{"compound": "beta-Si3N4", "space_group": "P63/m", "system": "Si on N's site next to a vacancy of N, on the N site with 3 Si neighbours at a mean 1.73 Å and the N site with 3 Si neighbours at a mean 1.74 Å, net spin 0 μB at charge +2 and 1 μB at charge +1, in a metastable form at charge +1", "method": "DD-r2SCAN", "remark": "such values missed their lab check", "FWHM at 0 K of the luminescence from electron capture by a centre of charge +2 [eV]": 0.55, "full width at half maximum of the emission band at 0 K for hole capture at charge +1 [eV]": 0.55}
{"compound": "cubic Pt", "space_group": "Fm-3m, cubic", "system": "type A step (close-packed edge, {100}-type riser) between (111) terraces, one atomic layer in height, derived from (557) without reconstruction, steps separated by terraces of width 13.6 Å", "method": "RPBE on rescaled PBEsol geometries", "remark": "the same calculation in r2SCAN+rVV10 missed its lab check", "formation energy per step-edge period [meV]": 250, "step formation energy β per unit length [meV/Å]": 88.6}
{"compound": "gaseous ReCl", "system": "name: rhenium monochloride", "method": "ωB97M-V//ωB97X-D3(BJ)", "remark": "a ground state's spin is unsure", "Re 6s contribution to the orbital from which the electron is removed in vertical ionisation [%]": 73, "Re 5d contribution to the orbital from which the electron is removed in vertical ionisation [%]": 25, "r.m.s. radius of the orbital that loses an electron on vertical ionisation [angstrom]": 1.7}
{"compound": "pristine Ru(0001)", "system": "reaction [C4H7O]* + Hf(MeCp)2Me(OMe) → Me* + [C4H7O]Hf(MeCp)2(OMe)* (Hf(MeCp)2Me(OMe) = methoxo(methyl)bis(methylcyclopentadienyl)hafnium) at a full inhibitor layer of butanal (bound by butanal → C4H7O* + ½ H2; 3.8 per nm²), 1.57 nm² supercell", "method": "rev-vdW-DF2//r2SCAN+rVV10", "remark": "not checked against measurements; an unconfirmed saddle", "ΔE‡ relative to the separated reactants [eV]": 0.89, "surface reaction barrier starting from the adsorbed state [eV]": 1.60}
{"compound": "OSG (SiCOH) with one methyl group per three Si atoms (modeled as Si30C10O55H30)", "system": "reaction Si-CH3 + HF → Si-F + CH4 of one molecule with one Si-CH3 bond, at one 1.83 Å Si–C linkage selected for a low-energy final state, target Si bonded to 3 O and 1 C, leaving C to 3 H and 1 Si, with Si–C–X angles of 110°, 111° and 112°", "method": "PBE0-D3(BJ) on r2SCAN+rVV10 geometries", "remark": "barely checked against measurements; the glass is a bond-switching model; probably about 0.2 eV too low, to judge by coupled cluster on molecules", "transition state energy E_TS (referenced to the free gas and pristine glass) [eV]": 1.45, "activation barrier ΔE‡ referenced to the molecule's most stable precursor state at the bond [eV]": 1.43}
{"compound": "H2PO4⁻-assisted reaction Si(OSiH3)(OH)2-OSiH3 + H2O (aq, Si-O cleavage, SiO2 cluster model)", "system": "3 added explicit waters, c(etchant) = 1 mol/L, associative path instead of the lowest path located", "method": "LC-ωPBE-D3(BJ)/SMD//B3LYP-D4", "remark": "this method missed its lab check", "activation free energy at 25 °C (largest rise from the reactants or any earlier minimum) [kJ/mol]": 63.7}
{"compound": "Mo(110) bearing 5.4 terrace Cl per nm²", "system": "etch step *MoCl3 + *Cl → MoCl4(g) (the Mo is an adatom, and takes Cl from the terrace), 1.12 nm² surface cell", "method": "RPBE//r2SCAN+rVV10", "remark": "not checked against measurements; a structure isn't fully relaxed; its electronic state is in doubt; the open-shell product is less sure", "desorption energy of the product molecule [eV]": 2.43}
{"compound": "gaseous SnFI2", "system": "name: fluorodiiodotin", "method": "ωB97X-D3(BJ)", "harmonic vibrational frequency of mode 1 of 6 (ascending order) [cm-1]": 50, "harmonic vibrational frequency of mode 2 of 6 (ascending order) [cm-1]": 113, "harmonic vibrational frequency of mode 3 of 6 (ascending order) [cm-1]": 120, "harmonic vibrational frequency of mode 4 of 6 (ascending order) [cm-1]": 199, "harmonic vibrational frequency of mode 5 of 6 (ascending order) [cm-1]": 240, "harmonic vibrational frequency of mode 6 of 6 (ascending order) [cm-1]": 607}